Q: What does r2SCAN+U give for Co1 Cu1 F6 Rb2 (#65)?
A: The cell volume per atom is 14.0 Å³ per atom.

Task: estimate the r2SCAN result for the Mössbauer signal from 119Sn nuclei in Ga2 K2 Sn1 (#139).
Answer: δ(Sn) relative to CaSnO3 or SnO2 2.24 mm/s, quadrupole splitting (QS) at the Sn site -0.19 mm/s, electric field gradient Vzz at Sn 2.31 ×10²¹ V/m² and tin electric field gradient (EFG) asymmetry parameter 0.00

Task: estimate the r2SCAN result for Ga1 Ge1 Mn2 Ru4 (#166).
Answer: largest sphere-integrated spin magnetic moment 3.19 μ_B

Q: What does r2SCAN give for La4Co (I41/amd)?
A: The magnetic moment is 0.00 μ_B/atom.